Simulation summary

HSE06 gives La on Hf's site next to Y on Hf's site in HfZrO4 (space group Pc) (polar orthorhombic phase, Hf and Zr in alternate (001) planes, charge -1, spin 1/2, about C1 symmetry, nucleus: Zr with 7 O at 2.04 to 2.30 Å, 4.04 Å from the atom with the most spin) (remark: this charge is never the stable one; the isotropic part is numerically unsure by about 3 MHz; the isotropic part lacks core polarization) a smallest-magnitude principal value of the ⁹¹Zr hyperfine tensor of -9.76 MHz, a ⁹¹Zr hyperfine interaction tensor eigenvalue of second-largest magnitude of -10.1 MHz and a ⁹¹Zr hyperfine interaction tensor eigenvalue of greatest magnitude of -25.9 MHz.